Calculated properties

compound, symmetry, system, functional, remark, result
orthorhombic ZrI₂Cl, Amm2, "point defect Te_I (site 2 of 3), substituted fraction x = 1/16", PET-OMat-S+D3(BJ) (machine-learned potential), -, ΔE_sub 0.8 eV
(101) tetragonal Fe₃B₂ surface, P4/mbm, 7.5 Å thick film, LDA, -, workfunction 4.7 eV
cubic Bi₄Si₃O₁₂, I4̄3d, "point defect Sc_Bi, substituted fraction x = 1/8", LDA, doubtful: it includes the strain energy of another functional's geometry, ΔE_sub -5.1 eV
Zr₂Se₃Te, -, "neutral point defect v_Zr (next to 4 Se and 2 Te) in a sheet, cell size N_atoms = 24", HSE06, -, calculated maximum gap around the Fermi energy 1.417 eV; calculated ε(lowest unoccupied) − ε(highest occupied) 1.417 eV
Y2MnAsO8, I-4m2, "(100) surface, 3.5 Å film", HSE06, -, calculated VBM–CBM gap 3.1 eV
monoclinic La₃LuO₆, Pm, "neutral point defect v_La (site 1 of 3), cell size N_atoms = 30", DD-r²SCANH, -, calculated ε(lowest unoccupied) − ε(highest occupied) 3.153 eV; net magnetic moment of the simulation cell (spin only) 1 Bohr magnetons; maximum site-projected spin moment 0.605 Bohr magnetons
monoclinic Ta₁₀CoIr, C2/m, -, r²SCAN, -, cell volume per atom 17 Å³ per atom
Sc3C2Sb, P63/mmc, "Hf substituting for Sc (3-fold site), 1 in 18", r²SCAN+D3(BJ)-ATM, "doubtful: the cells may differ in a second way, such as a distortion that only some of them made, so their differences needn't come from the stated change", density of states within about 0.4 eV of the Fermi energy 0.373 states/eV per atom
Ti2Au2C, R-3m, "(10-11) surface, 5.2 Å film", r²SCAN+SOC, -, density of states within about 0.2 eV of the Fermi energy 0.482 states/eV per atom
TiHg, -, "thin (101)-oriented layer, thickness ≈ 14 Å, Cd substituted for the outermost Hg", PBEsol, doubtful, calculated VBM–CBM gap 0.0 eV
SrMg5Se2S4, C2, -, SCAN+rVV10, doubtful: it includes the strain energy of another functional's geometry, mixing enthalpy with respect to C2/m SrMg₅Se₆ and C2/m SrMg₅S₆ 11.18 meV per atom
tetragonal MgCd₂HgSe₄, I4̄2m, -, LDA, -, formation energy from the elements -0.6 eV atom⁻¹
(010) triclinic V₂Mo₁₃ surface, P1̄, 12.7 Å thick film, PBEsol, -, surface energy 3.4 J/m^2
Ba2Mg4Sn3Bi, P-4m2, "neutral Bi-on-Ba antisite, 30-atom cell", BEEF-vdW, doubtful, density of states within about 0.4 eV of the Fermi energy 0.275 states/eV per atom
RhZnSn, F-43m, "(110) surface, 6.4 Å film", PBEsol, -, surface energy 1.2 J/m^2
(100) monoclinic Mn₂Ni₄Zn₃ surface, C2/m, 11.2 Å thick film, PBEsol, -, magnetic moment per atom 0.9 μ_B/atom